We ran HSE06@PBE on the (010) surface of HgP4 (P21/c) (10.4 Å film) and found that its ionization potential (IP) is 5.23 eV.
We ran DFT (LDA) on a two-dimensional crystal of 1T-hafnium disulphide (N = 2 layers) and found that its ionization potential (IP) is 6.48 eV.
We ran PBE+rVV10L on the (010) face of ordered Hf₀.₅Zr₀.₅O₂ (Pc, monoclinic) (15.1 Å thick film) and found that its ionization potential (IP) is 7.08 eV.
When the (112̄0) face of C₂Si (P3m1, trigonal) (8.8 Å thick film) is calculated with HSE03 (remark: doubtful: the step to a band edge, which was taken from another method's bands, may not hold here), the ionization potential (IP) is 5.14 eV.
When the (11-20) surface of In2GaSbAs2 (P3m1) (6.6 Å film) is calculated with revPBE+D3(BJ), the ionization potential (IP) is 4.72 eV.
When a two-dimensional crystal of BiSbSe₂Te (P2/m, monoclinic) (N = 2 layers) is calculated with HSE06@PBE, the ionization potential (IP) is 5.45 eV.
We ran PBEsol+D3(BJ) on a two-dimensional crystal of InSbSeTe₂ (R3m, rhombohedral) (1L) (remark: doubtful) and found that its ionization potential (IP) is 5.37 eV.
When a two-dimensional crystal of ordered In₀.₅Ga₀.₅S (P3̄m1, trigonal) (N = 4 layers) is calculated with PBE0@PBE, the ionization potential (IP) is 6.51 eV.
When the (112̄0) face of Be₂MgAs₂ (P3̄m1, trigonal) (15.1 Å thick film) is calculated with DFT (LDA), the ionization potential (IP) is 4.65 eV.
Experiment gives MoO3 (Pnma) an ionisation energy of 9.5 eV. When a two-dimensional crystal of alpha-molybdic oxide (1L) is calculated with DFT (LDA), the ionization potential (IP) is 8.71 eV.
We ran HSE03 on a two-dimensional crystal of indium(II) sulfide (C2/m, monoclinic) (N = 5 layers) and found that its ionization potential (IP) is 5.96 eV.
We ran DFT (PBE) on the (100) face of BeLiAs (P4/nmm, tetragonal) (7.5 Å thick film) and found that its ionization potential (IP) is 4.11 eV.
When the (010) face of gamma-YDS (P2₁/c, monoclinic) (10.8 Å thick film) is calculated with DFT (r2SCAN), the ionization potential (IP) is 6.69 eV.
When a two-dimensional crystal of ordered InSe₀.₅S₀.₅ is calculated with hybrid DFT (HSE06), the ionization potential (IP) is 6.65 eV.
We ran hybrid DFT (HSE06) on the (110) face of cubic trisodium bismuthide (10.8 Å thick film) and found that its ionization potential (IP) is 3.32 eV.
When the (112̄0) face of ordered Mg₀.₅Zn₀.₅S₀.₅Se₀.₅ (P3m1, trigonal) (8.1 Å thick film) is calculated with HSE06@PBE, the ionization potential (IP) is 6.88 eV.
When the (100) surface of LaYV2O8 (I-4m2) (3.6 Å film) is calculated with DFT (PBEsol), the ionization potential (IP) is 6.89 eV.
We ran HSE06@PBE on a (101̄0)-oriented film of silicon dioxide (~7 Å thick, outermost O replaced by S) and found that its ionization potential (IP) is 7.41 eV.
When the (110) face of cubic indium(III) nitride (7.1 Å thick film) is calculated with DFT (r2SCAN), the ionization potential (IP) is 5.46 eV.
We ran AM05 on the (110) surface of zinc-blende BP (F-43m) (16.0 Å film) and found that its ionization potential (IP) is 5.38 eV.
When the (100) surface of Zn2NCl (Pna21) (9.1 Å film) is calculated with DFT (PBE), the ionization potential (IP) is 5.69 eV.
Experimentally, AlN (P63mc) has an ionisation energy of 9.5 eV (air-exposed epitaxial film, unchanged after sputter and anneal, synchrotron ARUPS). We ran DFT (PBE) on the (110) face of rock salt aluminium nitride (5.7 Å thick film) and found that its ionization potential (IP) is 4.52 eV.
When the (11-20) surface of Li2TaNbO6 (R-3) (10.3 Å film) is calculated with DFT (PBE), the ionization potential (IP) is 6.99 eV.
We ran DFT (PBEsol) on a (100)-oriented film of ordered Ga₀.₄Al₀.₆As (approximately 8 Å thick, {110} in cubic notation, with antimony replacing the outermost arsenic) and found that its ionization potential (IP) is 4.64 eV.
When the (100) surface of cristobalite-type BAsO4 (I-4) (6.9 Å film) is calculated with DFT (r2SCAN), the ionization potential (IP) is 7.42 eV.
When the (010) face of SnHfO₄ (Cmmm, orthorhombic) (6.8 Å thick film) is calculated with DFT (PBEsol), the ionization potential (IP) is 7.59 eV.
We ran optB86b-vdW on a two-dimensional crystal of ordered W₀.₅Mo₀.₅O₃ (Pmc2₁, orthorhombic) (N = 2 layers) (remark: doubtful) and found that its ionization potential (IP) is 7.81 eV.
We ran HSE06@PBE on the (112̄0) face of AlGaO₃ (R3c, rhombohedral) (4.9 Å thick film) and found that its ionization potential (IP) is 8.13 eV.
When a two-dimensional crystal of cadmium(II) chloride (R3̄m, rhombohedral) (N = 2 layers) is calculated with HSE06@PBE, the ionization potential (IP) is 8.92 eV.
We ran DFT (PBEsol) on a neutral S vacancy in a sheet of WS2 (36-atom cell) and found that its ionization potential (IP) is 5.77 eV.
We ran DFT (LDA) on the (110) face of ordered Mg₀.₅Zn₀.₅O (P4/mmm, tetragonal) (17.0 Å thick film) and found that its ionization potential (IP) is 4.86 eV.
When the (110) face of zinc blende Sn₀.₅Ge₀.₅ (H-capped slab of thickness 10.8 Å) is calculated with DFT (r2SCAN), the ionization potential (IP) is 4.55 eV.